Computed values

crystal	case	functional	remark	result
cluster of 2 Pd atoms on Si(111) with each top Si atom bonded to one CH3	lowest-energy 3D or upright configuration	r²SCAN+rVV10	an atom lies within the surface; a lower structure may have been missed; the heaped form may be barely stable, or a saddle	minimum Pd-Pd interatomic distance in the cluster 2.69 Å; min. distance to a surface hydrogen atom 2.02 Å; net atomic charge summed over the cluster, Bader method -0.26 e; sum of the Hirshfeld spin moments of the cluster atoms 0.0 Bohr magnetons; cluster/support interaction energy with the isolated cluster kept at its adsorbed geometry (positive for attraction) 2.44 eV
a 3-atom Pd cluster on monolayer MoS2	lowest heaped or upright form	r²SCAN+rVV10	-	minimum Pd-Pd interatomic distance in the cluster 2.51 Å; min. distance to a surface sulfur atom 2.30 Å; net atomic charge summed over the cluster, Bader method 0.25 e; sum of the Hirshfeld spin moments of the cluster atoms 1.7 Bohr magnetons; cluster/support interaction energy with the isolated cluster kept at its adsorbed geometry (positive for attraction) 2.89 eV
Pd_4 cluster on the clean m-HfO2(-111) surface	lowest in energy among the flat-lying isomers	r²SCAN+rVV10	-	minimum Pd-Pd interatomic distance in the cluster 2.51 Å; min. distance to a surface oxygen atom 2.09 Å; net atomic charge summed over the cluster, Bader method -0.03 e; sum of the Hirshfeld spin moments of the cluster atoms 0.2 Bohr magnetons; cluster/support interaction energy with the isolated cluster kept at its adsorbed geometry (positive for attraction) 4.88 eV
a 5-atom Pd cluster on monolayer WSe2	lowest heaped or upright form	r²SCAN+rVV10	-	minimum Pd-Pd interatomic distance in the cluster 2.52 Å; min. distance to a surface selenium atom 2.35 Å; net atomic charge summed over the cluster, Bader method -0.01 e; sum of the Hirshfeld spin moments of the cluster atoms 1.7 Bohr magnetons; cluster/support interaction energy with the isolated cluster kept at its adsorbed geometry (positive for attraction) 3.54 eV
Pd_5 supported on the 0.25 ML (2×2) phase of hcp-bound O on Ru(0001)	lowest-energy 3D or upright configuration	r²SCAN+rVV10	the slab's magnetism may be an artefact	minimum Pd-Pd interatomic distance in the cluster 2.58 Å; min. distance to a surface ruthenium atom 2.57 Å; net atomic charge summed over the cluster, Bader method -0.22 e; sum of the Hirshfeld spin moments of the cluster atoms 0.0 Bohr magnetons; cluster/support interaction energy with the isolated cluster kept at its adsorbed geometry (positive for attraction) 9.94 eV
Pd_3/graphene	lowest-energy 3D or upright configuration	r²SCAN+rVV10	-	minimum Pd-Pd interatomic distance in the cluster 2.52 Å; min. distance to a surface carbon atom 2.24 Å; net atomic charge summed over the cluster, Bader method 0.18 e; sum of the Hirshfeld spin moments of the cluster atoms 1.9 Bohr magnetons; cluster/support interaction energy with the isolated cluster kept at its adsorbed geometry (positive for attraction) 1.61 eV